{"formula": "underdense amorphous InGaZnO4 of density 5.53 g/cm³", "case": "O atom (bonded to 2 Ga and 1 Zn; 3.17 Å from the defect) (the higher in coupling of 2 such) at an O vacancy (charge +2; the missing O was bonded to 1 In and 2 Ga; nearest metals In at 2.3 Å, Ga at 2.5 Å, Zn at 2.9 Å, Ga at 3.1 Å and Ga at 3.5 Å)", "xc": "HSE06 on r²SCAN geometries", "remark": "such values missed their lab check; a learned potential made the glass", "C_Q(¹⁷O) [MHz]": 5.80}